An O atom (bonded to 2 Ga and 1 Zn; 2.46 Å from the defect) at an O vacancy (charge +2; the missing O was bonded to 1 In and 2 Zn; nearest metals Zn at 2.2 Å, In at 2.4 Å, Zn at 3.0 Å, Ga at 3.1 Å and Ga at 3.2 Å) in InGaZnO4 in a low-density amorphous state at 5.24 g/cm³ was studied in r²SCAN (remark: not checked against measurements; a learned potential made the glass; without the cell's charged background, about 0.2 eV higher per unit of positive charge; with the core hole its sign may differ), where its O 1s binding energy shift without final-state effects, relative to the O average in the defect-free film equals 0.62 eV and its initial-state O 1s core-level shift (CLS) from the same atom's binding energy in the pristine structure equals 0.60 eV.